Computed values

| crystal | case | method | remark | change in electron barrier height upon doping [eV] |
|---|---|---|---|---|
| boron replacing silicon at the interface between CoSi2(110) and Si(110) | 1.59×10¹⁴/cm² | DFT-r2SCAN | another sort of site lies lower; the Fermi level reaches a band edge; an idealized interface; this method failed its lab check | 0.42 |
| Se in place of As at the interface of Al(001) on GaAs(001), ending in As | 1.56×10¹⁴ per cm² | DFT-HSE06 | an idealized interface; the same calculation in r2SCAN failed its lab check on Si and Ge | -0.36 |